Calculated properties

According to DFT (PBEsol), Mg2SnSiN4 (I-4, No. 82) has a lowest zone-centre optic mode frequency (negative when imaginary) of 225.8 cm^-1, an average electronic part of the relative permittivity of 5.276, a mean long-wavelength refractive index of 2.297 and a birefringence n_∥ − n_⊥ relative to the optic axis of 0.090.
According to r2SCAN meta-GGA, YNiAuZn (R3m, No. 160) (+2.25% biaxial strain parallel to (0001), zero out-of-plane strain) has a lowest zone-centre optic mode frequency (negative when imaginary) of 83.84 cm^-1.
According to DFT (PBEsol), Hg2Cd4S3Se3 (P3m1) (on the lattice of Hg2Zn4S3Se3) has a lowest zone-centre optic mode frequency (negative when imaginary) of -26.31 cm^-1.
According to r2SCAN meta-GGA, CsNa2BiBr6 (R3, No. 146) (+2.4% biaxial strain parallel to (0001), zero out-of-plane strain) has a lowest zone-centre optic mode frequency (negative when imaginary) of 28.17 cm^-1, an average electronic part of the relative permittivity of 3.123, a mean long-wavelength refractive index of 1.767 and a birefringence n_∥ − n_⊥ relative to the optic axis of -0.021.